Computed values

hcp Ru in P6_3/mmc, hexagonal, at a pressure of 6 GPa | EAM (force field) | frequency of the lowest Γ-point optical mode (negative values denote imaginary frequencies) 149.1 1/cm
NaCl-type ScP | DFT (r2SCAN) | DOS within ~0.2 eV of E_F 0.104 states/eV per atom | unscreened plasma energy averaged over polarisation directions 2.684 eV | orientationally averaged ρλ figure of merit 49.52 10⁻¹⁶ Ω m²
ordered Ba0.5Sr0.5Te in P4/mmm, tetragonal | DFT (PBEsol) | cell volume per atom 39.2 Å^3/atom
HfSiS in P4/nmm, tetragonal | PET-OMAD-S (machine-learned potential) | elastic stiffness constant C44 82.46 GPa | Poisson's ratio (Hill) 0.237 | longitudinal acoustic velocity (polycrystalline average) 5.565 km/s | isotropic aggregate V_S 3.266 km/s | Debye temperature from elastic constants 426.0 K